First-principles data

When the (10-11) surface of YAl3C3 (P63/mmc) (ending in half a plane of Y over AlC, from the bulk band edges) is calculated with DFT-HSE06, the ionization potential is 3.85 eV.

When the (100) surface of Li3SbS3 (Pna21) (ending in S over Li, from the bulk band edges) is calculated with DFT-HSE06, the ionization potential is 6.08 eV.

When the (010) surface of WO3 (Pbcn) (ending in O over WO, from the bulk band edges) is calculated with DFT-r2SCAN, the ionization potential is 8.32 eV.

When the monoclinic copper(II) niobate (011) surface (top layer O, then O and O, from the bulk band edges) is calculated with DFT-r2SCAN, the ionization potential is 6.45 eV.

We ran r2SCAN+U on the (110) surface of NaGe2VO6 (C2/c) (ending in O over VO, from the bulk band edges) and found that its ionization potential is 5.81 eV.

When the cubic Br3CEu2LiN2 (100) surface (Fd-3m, #227) (top layer a half-occupied layer of Br, then Br, from the bulk band edges) is calculated with DFT-r2SCAN, the ionization potential is 3.40 eV.

We ran DFT-r2SCAN on the monoclinic Ag2CdS3SiTe (110) surface (Cm, #8) (top layer a half-occupied layer of Te, then Ag, from the bulk band edges) and found that its ionization potential is 5.81 eV.

We ran DFT-HSE06 on the zinc blende beryllium telluride (110) surface (top layer BeTe, then BeTe, from the bulk band edges) and found that its ionization potential is 5.67 eV.

We ran DFT-HSE06 on the (10-17) surface of ZnMnO3 (R-3) (ending in O over ZnO and Mn, from the bulk band edges) and found that its ionization potential is 8.02 eV.

When the (10-14) surface of BaZn(CO3)2 (R-3) (ending in O over O and CO, from the bulk band edges) is calculated with DFT-HSE06, the ionization potential is 7.26 eV.

We ran DFT-HSE06 on the cubic GeHf3O8 (111) surface (P-43m, #215) (top layer O, then 3 O, from the bulk band edges) and found that its ionization potential is 8.07 eV.

When the tetragonal ordered In0.5Al0.5P (110) surface (I-42d, #122) (top layer P, then InAl, from the bulk band edges) is calculated with DFT-HSE06, the ionization potential is 5.93 eV.

When the monoclinic IrO4Y (001) surface (P21/c, #14) (top layer O, then Y, from the bulk band edges) is calculated with DFT-HSE06, the ionization potential is 5.49 eV.

When the orthorhombic K2Nd(NO3)5·2H2O (010) surface (Fdd2, #43) (top layer H (out of KOH), then H, O, KO (out of KOH), N, 2 O, O, O, O, O, N, NdNO, N, O, O, O, O, 2 O, N, KOH, H, O, O, H, KOH and N, from the bulk band edges) is calculated with DFT-HSE06 (remark: 4f levels left out), the ionization potential is 7.13 eV.

When the orthorhombic Cs2MnSnTe4 (010) surface (Fddd, #70) (top layer 2 Te, then Cs2MnSn, from the bulk band edges) is calculated with DFT-HSE06, the ionization potential is 5.44 eV.

When the orthorhombic KF·2H2O (100) surface (Pmc21, #26) (top layer 0.5 F (out of FH2O), then H, from the bulk band edges) is calculated with r2SCAN+rVV10, the ionization potential is 7.28 eV.

When the monoclinic aluminium orthovanadate (001) surface (C2/m, #12) (top layer 2 O, then Al, from the bulk band edges) is calculated with DFT-r2SCAN, the ionization potential is 7.57 eV.

We ran DFT-HSE06 on the orthorhombic SbScTe3 (101) surface (Pnma, #62) (top layer Sb, then a half-occupied layer of Te and Te, from the bulk band edges) and found that its ionization potential is 4.50 eV.

When the (010) surface of AgSiTeO6 (C2/c) (ending in Si over 2 O and 2 O, from the bulk band edges) is calculated with DFT-HSE06, the ionization potential is 7.19 eV.

When the rhombohedral F3Ge3O4P (10-10) surface (R3, #146) (top layer Ge (out of Ge2O), then F (out of GeF), O, a half-occupied layer of F and PO, from the bulk band edges) is calculated with DFT-HSE06, the ionization potential is 7.95 eV.

When the CoSb2-type rhodium diphosphide (010) surface (top layer P, then Rh, from the bulk band edges) is calculated with DFT-r2SCAN, the ionization potential is 5.59 eV.

When the (10-11) surface of GdScO3 (P63/mmc) (ending in half a plane of Gd over 2 O, from the bulk band edges) is calculated with DFT-HSE06, the ionization potential is 5.48 eV.

When the cubic magnesium cobalt sulfide (111) surface (Fd-3m, #227) (top layer a half-occupied layer of Co, then Mg, from the bulk band edges) is calculated with DFT-r2SCAN, the ionization potential is 4.40 eV.

When the (100) surface of Sr2C3 (Fdd2) (ending in SrC over C, from the bulk band edges) is calculated with DFT-HSE06, the ionization potential is 2.24 eV.